## tetragonal VSnO₄ (space group I4₁md, tetragonal)
BEEF-vdW results
remark: doubtful: it includes the strain energy of another functional's geometry
formation energy per atom: -1.95 eV atom⁻¹